WC run on (010) Nb4As3P surface (Cm, #8), 8.5 Å film finished: WF = 4.45 eV